Calculated properties

r2SCAN run on Ca2Zr2Co3Si3 (space group P4/nmm, No. 129) finished: theoretical energy gap = 0.00 eV
r2SCAN run on Cu2ZrS3 (space group P-3m1) finished: formation energy = -0.93 eV/atom
PBE run on sodium thioantimonate (space group R3c, No. 161) finished: formation energy = -0.77 eV/atom
PBE run on TiWB4 (space group P6/mmm, No. 191) finished: formation energy = -0.61 eV/atom